First-principles data

| crystal | symmetry | theory | result |
|---|---|---|---|
| W13Mn3 intermetallic | Amm2 | r2SCAN meta-GGA | avg. Bader vol. (W) 16.2 Å3; avg. Bader vol. (Mn) 11.9 Å3 |
| YRhCu2 intermetallic | I4/mmm | r2SCAN meta-GGA | interband imaginary permittivity ε″ at 0.5 eV 19; interband imaginary permittivity ε″ at 0.75 eV 20; interband imaginary permittivity ε″ at 1 eV 18; interband imaginary permittivity ε″ at 1.25 eV 18; interband imaginary permittivity ε″ at 1.5 eV 19; interband imaginary permittivity ε″ at 2 eV 26 |
| Fe8Ni3Ba2Sb2O22 | C2/m | r2SCAN+U | total magnetic moment per atom 0.49 μ_B/atom |
| silver bismuth molybdenum oxide (AgBiMo4O14) | I4 | r2SCAN meta-GGA | atomic volume 16.5 A^3/atom |
| BiBa4SbO | I4mm | r2SCAN shifted to the HSE06 gap with spin–orbit coupling | static index of refraction (electronic only) 2.95; high-frequency dielectric constant 8.69; optical constant n at 589 nm 3.56; birefringence in the long-wavelength limit 0.091; optical birefringence at 589 nm 0.212; direct absorption edge (α = 1 μm⁻¹) 0.85 eV |
| sodium indium chloride (Na3InCl6) | P-31c | r2SCAN+rVV10 | energy separation between the two highest valence bands 0.00 eV |
| EuHfP2O8 | C2/m | r2SCAN meta-GGA | minimum P–O interatomic distance 1.50 Å; minimum Hf–O interatomic distance 2.02 Å; minimum Eu–O interatomic distance 2.60 Å |
| barium magnesium silver arsenide (Ba2MgAg3As4) | P-4m2 | r2SCAN meta-GGA | unscreened plasma energy of the conduction electrons 3.85 eV; smallest eigenvalue of the unscreened plasma frequency tensor 0.49 eV; lowest volume plasmon energy E_p 11.87 eV; percentage of solar radiation absorbed by an opaque slab 57 %; daylight transmission at 10 nm thickness 40 %; spectral width of the indefinite-permittivity range 1.00 eV |
| Y2RhPtGa4 intermetallic | Amm2 | r2SCAN meta-GGA | total DOS at the Fermi energy calculated with SOC 0.50 per eV per atom |
| CaZr2Pt2 intermetallic | I4/mmm | r2SCAN meta-GGA | optical reflectivity R at 450 nm 44 %; optical reflectivity R at 550 nm 44 %; optical reflectivity R at 633 nm 40 %; optical reflectivity R at 650 nm 42 % |
| C10H28Cl4N4O4 | P-1 | r2SCAN+rVV10 | formation energy from the elements -0.30 eV per atom |
| FeAmO3 | Pnma | r2SCAN+U | minimum Fe–O interatomic distance 2.00 Å; minimum Am–O interatomic distance 2.34 Å |
| bismuth antimonide (Bi9Sb) | Cm | r2SCAN+rVV10 | DOS at E_F 0.062 per eV per atom |
| uranium iridium silicide (UIr2Si2) | I4/mmm | r2SCAN meta-GGA | ⟨q_Bader⟩(U) 1.65 e; ⟨q_Bader⟩(Ir) -1.47 e; ⟨q_Bader⟩(Si) 0.65 e |
| AlCaSr2O4F | Fmmm | r2SCAN meta-GGA | bulk/shear modulus ratio 1.57; compressional wave velocity 6.62 km/s; shear-wave speed c_s 3.89 km/s; average sound velocity 4.31 km/s; characteristic Debye temperature Θ 540 K; κ_min 1.4 W/mK |
| Pb2Cu7(AsO4)6 | P-1 | r2SCAN shifted to the HSE06 gap | static index of refraction (electronic only) 1.95; high-frequency dielectric constant 3.79; optical constant n at 589 nm 2.00; birefringence in the long-wavelength limit 0.090; optical birefringence at 589 nm 0.108; Abbe number 21 |